Calculated properties

We ran r2SCAN+rVV10 on BaGa2Sb2 (space group Pnma) and found that its normalized first moment of the occupied Sb 5s projected density of states about the VBM is -9.15 eV, its Sb 5p PDOS per atom integrated over occupied states is 3.8 and its normalized first moment of the occupied Sb 5p projected density of states about the VBM is -2.46 eV. We ran r2SCAN+rVV10 on Rb3KNp2Se6 (space group C2/m) and found that its normalized first moment of the occupied Np 5f projected density of states about the VBM is -0.83 eV, its Se 4p PDOS per atom integrated over occupied states is 4.7 and its normalized first moment of the occupied Se 4p projected density of states about the VBM is -1.50 eV.